First-principles data

## MgMnF4 in Pnc2
hybrid DFT (HSE06) results
redshift of the HSE06 gap Eg upon FM alignment of the moments: 0.72 eV
Eg (HSE06, FM): 4.94 eV

## CrAl₂O₄ in I4₁/amd, #141
hybrid DFT (HSE06) results
redshift of the HSE06 gap Eg upon FM alignment of the moments: 0.64 eV
Eg (HSE06, FM): 2.55 eV

## ScFeF₆ in R3̄, #148
hybrid DFT (HSE06) results
redshift of the HSE06 gap Eg upon FM alignment of the moments: 0.26 eV
Eg (HSE06, FM): 5.35 eV

## Cr₃K₂SbO₈ in P2₁/c, #14
hybrid DFT (HSE06) results
redshift of the HSE06 gap Eg upon FM alignment of the moments: 0.63 eV
Eg (HSE06, FM): 3.08 eV

## MnZnO₃ in R3c, #161
hybrid DFT (HSE06) results
redshift of the HSE06 gap Eg upon FM alignment of the moments: 0.18 eV
Eg (HSE06, FM): 1.95 eV

## CrCs₂F₅ in P4/mmm, #123
hybrid DFT (HSE06) results
redshift of the HSE06 gap Eg upon FM alignment of the moments: 0.64 eV
Eg (HSE06, FM): 4.35 eV

## trigonal iron phosphate
hybrid DFT (HSE06) results
redshift of the HSE06 gap Eg upon FM alignment of the moments: 0.11 eV
Eg (HSE06, FM): 4.08 eV

## FeCdRb₂F₆ in Immm, #71
hybrid DFT (HSE06) results
redshift of the HSE06 gap Eg upon FM alignment of the moments: 0.09 eV
Eg (HSE06, FM): 2.57 eV

## CdFe2F6 in C2/m
hybrid DFT (HSE06) results
redshift of the HSE06 gap Eg upon FM alignment of the moments: 0.13 eV
Eg (HSE06, FM): 2.10 eV

## MnMgRb₂F₆ in P4/mmm, #123
hybrid DFT (HSE06) results
redshift of the HSE06 gap Eg upon FM alignment of the moments: 0.91 eV
Eg (HSE06, FM): 5.12 eV

## FeLiRb₂F₆ in P4/mmm, #123
hybrid DFT (HSE06) results
redshift of the HSE06 gap Eg upon FM alignment of the moments: 0.27 eV
Eg (HSE06, FM): 4.19 eV

## CrLiK₂F₆ in P4/mmm, #123
hybrid DFT (HSE06) results
redshift of the HSE06 gap Eg upon FM alignment of the moments: 0.69 eV
Eg (HSE06, FM): 3.20 eV

## Ni₄TeO₈ in C2/m, #12
hybrid DFT (HSE06) results
redshift of the HSE06 gap Eg upon FM alignment of the moments: -0.16 eV
Eg (HSE06, FM): 1.94 eV

## brownmillerite GaMnSr₂O₅
hybrid DFT (HSE06) results
redshift of the HSE06 gap Eg upon FM alignment of the moments: 1.87 eV
Eg (HSE06, FM): 1.00 eV

## NiCO₃ (nickel carbonate) in R3̄c, #167
hybrid DFT (HSE06) results
redshift of the HSE06 gap Eg upon FM alignment of the moments: 0.61 eV
Eg (HSE06, FM): 4.77 eV

## KMnF₃ (potassium manganese fluoride) in Cmcm, #63
hybrid DFT (HSE06) results
redshift of the HSE06 gap Eg upon FM alignment of the moments: 0.81 eV
Eg (HSE06, FM): 4.43 eV

## K3FeF6 in Fm-3m
hybrid DFT (HSE06) results
redshift of the HSE06 gap Eg upon FM alignment of the moments: 0.13 eV
Eg (HSE06, FM): 5.29 eV

## NiCdF₅ in C2/c, #15
hybrid DFT (HSE06) results
redshift of the HSE06 gap Eg upon FM alignment of the moments: 1.04 eV
Eg (HSE06, FM): 2.02 eV

## Al₂MnTe₄ in I4̄2m, #121
hybrid DFT (HSE06) results
redshift of the HSE06 gap Eg upon FM alignment of the moments: 0.54 eV
Eg (HSE06, FM): 1.44 eV

## ScMnBa₂O₅ in Pmc2₁, #26
hybrid DFT (HSE06) results
redshift of the HSE06 gap Eg upon FM alignment of the moments: 1.22 eV
Eg (HSE06, FM): 1.92 eV

## NiGeF6 in R-3
hybrid DFT (HSE06) results
redshift of the HSE06 gap Eg upon FM alignment of the moments: 0.32 eV
Eg (HSE06, FM): 6.06 eV

## CrBr₂F in Immm, #71
hybrid DFT (HSE06) results
redshift of the HSE06 gap Eg upon FM alignment of the moments: 0.37 eV
Eg (HSE06, FM): 2.40 eV